DFT results

compound, symmetry, theory, result, expt.
YOBr, Pmmn, r²SCAN, density ρ 4.15 g/cm3; crystal binding energy relative to isolated atoms 5.93 eV atom⁻¹, -
GaZrSc2, No. 123, r²SCAN, density ρ 4.97 g/cm3; decomposition energy ΔEd (compound minus competing phases) 89 meV per atom; crystal binding energy relative to isolated atoms 4.47 eV atom⁻¹; total density of states (TDOS) at EF 0.78 per eV per atom, -
PdS2, Pbca, r2SCAN+rVV10, density ρ 4.96 g/cm3; decomposition energy ΔEd (compound minus competing phases) -30 meV per atom; crystal binding energy relative to isolated atoms 3.88 eV atom⁻¹, "PdS2 (orthorhombic, Pbca): density 4.71 g/cm³"
Os4Ta3Li, No. 139, r²SCAN, density ρ 17.90 g/cm3; crystal binding energy relative to isolated atoms 7.64 eV atom⁻¹; total density of states (TDOS) at EF 0.126 per eV per atom, -
TlAuPd2, No. 123, r²SCAN, density ρ 14.73 g/cm3; decomposition energy ΔEd (compound minus competing phases) -18 meV per atom; crystal binding energy relative to isolated atoms 3.66 eV atom⁻¹; total density of states (TDOS) at EF 0.13 per eV per atom, -
Sc2KSb2, No. 139, r2SCAN+rVV10, density ρ 3.75 g/cm3; decomposition energy ΔEd (compound minus competing phases) 134 meV per atom; crystal binding energy relative to isolated atoms 3.80 eV atom⁻¹; total density of states (TDOS) at EF 0.27 per eV per atom, -
VTi2CaSb4, No. 69, r²SCAN, density ρ 6.36 g/cm3; decomposition energy ΔEd (compound minus competing phases) 11 meV per atom; crystal binding energy relative to isolated atoms 3.92 eV atom⁻¹; total density of states (TDOS) at EF 0.34 per eV per atom, -
Co2Ni13, P-1, r²SCAN, density ρ 9.26 g/cm3; decomposition energy ΔEd (compound minus competing phases) 8 meV per atom; crystal binding energy relative to isolated atoms 4.66 eV atom⁻¹; total density of states (TDOS) at EF 1.03 per eV per atom, -
VBeLiO4, No. 82, r²SCAN, density ρ 2.82 g/cm3; decomposition energy ΔEd (compound minus competing phases) 25 meV per atom; crystal binding energy relative to isolated atoms 5.70 eV atom⁻¹, -
PbTlPd, No. 69, r²SCAN, density ρ 12.40 g/cm3; decomposition energy ΔEd (compound minus competing phases) 6 meV per atom; crystal binding energy relative to isolated atoms 3.19 eV atom⁻¹; total density of states (TDOS) at EF 0.39 per eV per atom, -
BaCa2O6, No. 15, r²SCAN, density ρ 4.14 g/cm3; crystal binding energy relative to isolated atoms 4.67 eV atom⁻¹, -
IrTi, No. 63, r²SCAN, density ρ 13.04 g/cm3; decomposition energy ΔEd (compound minus competing phases) 9 meV per atom; crystal binding energy relative to isolated atoms 6.85 eV atom⁻¹; total density of states (TDOS) at EF 0.27 per eV per atom, -
Sn4Ru8Ta4Sr2K, No. 123, r2SCAN+rVV10, density ρ 9.01 g/cm3; decomposition energy ΔEd (compound minus competing phases) 44 meV per atom; crystal binding energy relative to isolated atoms 5.97 eV atom⁻¹; total density of states (TDOS) at EF 0.29 per eV per atom, -
TlPt4Pr, No. 139, r²SCAN, density ρ 15.11 g/cm3; decomposition energy ΔEd (compound minus competing phases) 276 meV per atom; total density of states (TDOS) at EF 0.39 per eV per atom, -
SnTe, No. 198, r2SCAN+rVV10, density ρ 6.24 g/cm3; decomposition energy ΔEd (compound minus competing phases) 36 meV per atom; crystal binding energy relative to isolated atoms 3.23 eV atom⁻¹, "SnTe (Fm-3m): density 6.15 g/cm³ (solid at the melting point), cohesive energy 568 kJ/mol (heats of formation)"
Nb4VS4, I4/m, r²SCAN, density ρ 6.09 g/cm3; decomposition energy ΔEd (compound minus competing phases) 35 meV per atom; crystal binding energy relative to isolated atoms 5.73 eV atom⁻¹; total density of states (TDOS) at EF 0.48 per eV per atom, -
YHf2NbC2N2, R-3m, r²SCAN, density ρ 9.91 g/cm3; decomposition energy ΔEd (compound minus competing phases) -5 meV per atom; crystal binding energy relative to isolated atoms 7.46 eV atom⁻¹; total density of states (TDOS) at EF 0.20 per eV per atom, -
high-pressure clinoenstatite (MgSiO3), -, r²SCAN, density ρ 3.30 g/cm3; decomposition energy ΔEd (compound minus competing phases) 9 meV per atom; crystal binding energy relative to isolated atoms 6.04 eV atom⁻¹, "MgSiO3 (enstatite, orthorhombic, Pbca): density 3.2 g/cm³"
In2Se7, No. 19, r2SCAN+rVV10, density ρ 4.84 g/cm3; decomposition energy ΔEd (compound minus competing phases) 62 meV per atom; crystal binding energy relative to isolated atoms 3.00 eV atom⁻¹, -
CsSc18C9, P-31m, r²SCAN, density ρ 2.81 g/cm3; decomposition energy ΔEd (compound minus competing phases) 80 meV per atom; crystal binding energy relative to isolated atoms 5.54 eV atom⁻¹; total density of states (TDOS) at EF 0.58 per eV per atom, -
Mg11Zn4CrS16, I4/mmm, r²SCAN, density ρ 3.30 g/cm3; decomposition energy ΔEd (compound minus competing phases) 96 meV per atom; crystal binding energy relative to isolated atoms 3.72 eV atom⁻¹; total density of states (TDOS) at EF 0.14 per eV per atom, -
BiNd6LaO12, No. 148, r2SCAN+rVV10, density ρ 6.76 g/cm3; decomposition energy ΔEd (compound minus competing phases) 63 meV per atom, -
Fe3Hf2Si, No. 194, GGA-PBEsol, density ρ 11.26 g/cm3; decomposition energy ΔEd (compound minus competing phases) -23 meV per atom; total density of states (TDOS) at EF 0.52 per eV per atom, -
SrSF, Cmce, r²SCAN, density ρ 3.82 g/cm3; decomposition energy ΔEd (compound minus competing phases) 13 meV per atom; crystal binding energy relative to isolated atoms 4.79 eV atom⁻¹, -